Computed values

| compound | space group | system | expt. | theory | remark | electron affinity χ [eV] |
|---|---|---|---|---|---|---|
| As1 Sb1 Sn1 Zn1 | R3m | (11-20) surface, 8.5 Å slab | - | PBEsol | - | 4.4 |
| zinc-blende CdSe | F-43m | (110) surface, 8.8 Å film | CdSe (hexagonal, P63mc): electron affinity 4.95 eV | revPBE | - | 4.2 |
| B1 Ca3 N3 | P4/mmm | (110) surface, 12.5 Å slab | - | PBEsol | - | 2.1 |
| Sb2Te3 | R-3m | sheet, 3 layers | - | r2SCAN+rVV10 | - | 4.3 |
| Pb5SnO6 | Pm | sheet, 1 layer | - | r2SCAN+rVV10 | doubtful | 1.7 |
| Ga3 In3 S2 Se4 | Cm | nanosheet, 2 monolayers | - | PBE+D3(BJ) | doubtful | 4.4 |
| N3 Sc2 Y1 | - | thin film exposing the (110) face, ≈9-Å-thick layer, film plane {100} in the underlying cubic frame, outermost Y exchanged for Al | - | PBEsol | - | 3.9 |
| ordered Al0.75In0.25As0.25Sb0.75 | R3m | (11-20) surface, 13.0 Å slab | - | PBEsol | - | 4.4 |
| MgGeAs2 (magnesium germanium arsenide) | Pna21 | (010) surface, 8.4 Å slab | - | HSE06@PBE | - | 3.9 |
| ferroelectric LiTaO3 | R3c | (11-20) surface, 5.1 Å film | - | PBE | - | 2.5 |
| O2 Pb1 Sn1 | P4mm | nanosheet, thickness 1 layer | - | HSE06@PBE | doubtful | 2.9 |
| InP (indium(III) phosphide) | - | thin film exposing the (110) face, about 8 Å thick, with antimony in place of the outermost phosphorus | - | PBEsol | - | 3.8 |
| Pt1 S1 Se3 Sn1 | Pm | nanosheet, 2 monolayers | - | rev-vdW-DF2 | doubtful | 4.8 |
| As1 Ga3 P1 Sb1 | P3m1 | (11-20) surface, 8.2 Å slab | - | PBE | - | 3.9 |
| S1 Se1 W1 | P-3m1 | nanosheet, 3 monolayers | - | LDA | doubtful | 4.5 |
| Bi1 F2 N2 Sb1 | C2/c | nanosheet, thickness 1 layer | - | B3LYP | - | 4.1 |
| wurtzite cadmium(II) oxide | - | (10-10) surface, 12.6 Å slab | - | PBEsol | - | 5.4 |
| S1 Se2 Zn3 | P3m1 | (11-20) surface, 6.0 Å slab | - | HSE06@PBE | - | 3.5 |
| rhombohedral LN | R3c | (11-20) surface, 10.3 Å slab | LiNbO3 (R3c): electron affinity 1.5 eV | PBEsol | - | 3.9 |
| Ga3As2Sb | I-4m2 | (100) surface, 4.1 Å film | - | PBE | - | 3.9 |
| Bi1 Cl1 O2 Sr1 | Cmcm | (100) surface, 11.4 Å slab | - | PBE0 | - | 3.6 |
| Al1 As1 Ga2 P2 | P3m1 | (11-20) surface, 5.9 Å slab | - | rSCAN | - | 5.1 |
| PtS2 (platinum(IV) sulfide) | P-3m1 | nanosheet, 3 monolayers | - | PBE | - | 4.8 |
| CdHg2Te3 | P3m1 | (11-20) surface, 4.6 Å film | - | r2SCAN | - | 3.6 |